First-principles data

Compound; Symmetry; Case; Theory; Remark; Calculated band gap [eV]
orthorhombic ordered Zr0.5Ti1.5Ge; Fmm2, orthorhombic; -; PBEsol; doubtful: it relaxed to a cell whose proportions differ from the given one's by over 8%; 0.00
YbCeSe3; Cmcm; (100) surface, 4.0 Å film; HSE06; -; 0.69
monoclinic Bi5SbS4Te5; Cm, monoclinic; -; HISS+SOC; -; 0.28
Ru2Co3; -; (100) film, about 11 Å thick ({211} on the underlying cubic axes), with Fe for the outermost Ru; HSE06; -; 0.00
orthorhombic Au2Zn3 intermetallic; Fdd2, orthorhombic; (1 0 0) surface, film thickness 9.2 Å; AM05; -; 0.00
cubic MgPtAgGa intermetallic; F-43m, cubic; (1 1 0) surface, film thickness 11.1 Å; r2SCAN+SOC; -; 0.00
monoclinic RuRhNi3 intermetallic; Cm, monoclinic; -; r2SCAN+rVV10; -; 0.00
orthorhombic strontium gold tin selenide (SrAu2SnSe4); I222, orthorhombic; (0 1 0) surface, film thickness 19.7 Å; r2SCAN; -; 1.35